{"formula": "gaseous PH2(hmds)", "case": "name: (bis(trimethylsilyl)amino)phosphine", "xc": "binary-encounter-Bethe (BEB) theory on G0W0 levels//ωB97X-D3(BJ)", "remark": "not checked against measurements", "total cross section for ionization by electron impact at 70 eV [Å²]": 32.9, "total cross section for ionization by electron impact at 100 eV [Å²]": 31.4, "total cross section for ionization by electron impact at 200 eV [Å²]": 24.1, "total cross section for ionization by electron impact at 500 eV [Å²]": 13.8, "total cross section for ionization by electron impact at 1000 eV [Å²]": 8.26}
{"formula": "Zn-Hf co-doped wurtzite AlN with 8.33% Zn and 8.33% Hf on the cation sites", "case": "Al40Zn4Hf4N48 SQS (one configuration), (0001) film strained biaxially by +2%, homogeneous +P to -P or reverse switching through the layered hexagonal structure", "xc": "r²SCAN+rVV10", "mean displacement of the anion sublattice relative to the cation sublattice [Å]": 1.056, "effective charge per anion over the polarisation reversal path [e]": -3.02}
{"formula": "reaction Ru(dmbd)(CO)2* → Ru(dmbd)(CO)* + CO* on Ru(10-15)", "case": "dmbd: 2,3-dimethylbutadiene", "xc": "harmonic transition-state theory on r²SCAN+rVV10//rev-vdW-DF2", "remark": "the same calculation in rev-vdW-DF2 missed its lab check on barriers; the path may not begin at the reactant's pose; no saddle, as the path falls straight to the products", "log10 of the reverse rate coefficient in s⁻¹ per surface site at 300 °C, for unit coverages of the reacting species": 11.9}
{"formula": "protonolysis channel of the gas-phase RhCl3 + HN(CH3)2 reaction leading to Rh(N(CH3)2)Cl2 + HCl", "xc": "PBE0-D3(BJ)//ωB97X-D3(BJ)", "remark": "the same calculation in ωB97M-V missed its lab check on activation energies; a ground state's spin is unsure", "activation enthalpy at 298 K relative to the separated reactants on the singlet surface [kJ mol⁻¹]": -48.3}
{"formula": "aqueous Ge(GeH3)2(OH)-OGeH3", "case": "before any attack on the bond shown by the dash", "xc": "B3LYP-D4/C-PCM", "Ge-O bond distance (bond to the leaving group) [Å]": 1.813}
{"formula": "CH2CH2I adsorbed on Mo(110) with an O precoverage of 10.7 nm⁻²", "case": "cell cross-section 1.12 nm^2", "xc": "rev-vdW-DF2", "remark": "the layer rearranges into a higher form than its reference, and a lower one may exist; the layer has a lower arrangement that the search missed", "minimum adsorbate–surface C–Mo distance [Å]": 2.27, "minimum adsorbate–surface I–Mo distance [Å]": 2.85, "longest C-H bond length in the adsorbate [Å]": 1.12, "carbon–carbon bond length in the adsorbate [Å]": 1.51, "C–I bond distance in the adsorbate [Å]": 2.21}
{"formula": "the aqueous cleavage of the Si-Ge bond of SiH(GeH3)2-GeH3 (a cluster model of SiGe) by water (helped by H3PO4)", "case": "3 further explicit waters, etchant at 1 mol/L, direct path with no adduct", "xc": "B3LYP-D4/C-PCM", "remark": "this method missed its lab check; ωB97M-V's barriers for Ge and SiGe are far above those from measured etch rates", "free energy rise between the two structures that determine the ωB97M-V barrier (25 °C) [kJ mol⁻¹]": 145.9}
{"formula": "gaseous (CH2SiCl2)2", "case": "name: 1,1,3,3-tetrachloro-1,3-disilacyclobutane", "xc": "binary-encounter-Bethe (BEB) theory on G0W0 levels//ωB97X-D3(BJ)", "remark": "this method missed its lab check", "peak total electron-impact ionisation cross-section [Å²]": 24.5}
{"formula": "HZO (HfZrO4)", "sg": "P2_1", "case": "Cr in an interstitial position, ordered phase of the alloy", "xc": "r2SCAN meta-GGA", "remark": "this charge state isn't settled", "nearest-neighbor Cr-O distance (charge state +6) [Å]": 1.71, "nearest-neighbor Cr-O distance (charge state +1) [Å]": 1.95, "nearest-neighbor Cr-O distance (charge state 0) [Å]": 1.95}
{"formula": "wurtzite ZnO with S on 2.08% of the anion sites", "case": "stress-free, Zn48O47S cell, lowest unconstrained path found for polarization reversal in 48 formula units", "xc": "r2SCAN meta-GGA", "remark": "not checked against measurements", "polarization reversal barrier [meV per formula unit]": 58.1}
{"formula": "Co(CH2CHCH2)(CO)3* ⟶ Co(CH2CHCH2)(CO)2* + CO* on Co/Si-terminated CoSi(100) with a CH3 areal density of 5.1 per nm²", "case": "cell cross-section 1.56 nm^2", "xc": "optB88-vdW//rev-vdW-DF2", "remark": "the same calculation in rev-vdW-DF2 missed its lab check on clean surfaces' barriers; the clean surface's value is doubtful", "change in apparent activation energy relative to the clean surface, both measured from the gas phase [eV]": 0.67}
{"formula": "individual Os atom on an uncovered MgO(100) substrate", "xc": "transition-state theory on PBEsol with r²SCAN+rVV10's prefactor", "remark": "the same calculation in r2SCAN+rVV10 missed its lab check on barriers; assumes that the spin changes freely along the path; functionals disagree on its spin", "rate constant k_hop(25 °C) per path, easiest direction [s⁻¹]": 8.9, "rate constant k_hop(100 °C) per path, easiest direction [s⁻¹]": 1400, "rate constant k_hop(250 °C) per path, easiest direction [s⁻¹]": 430000, "rate constant k_hop(400 °C) per path, easiest direction [s⁻¹]": 1e+07}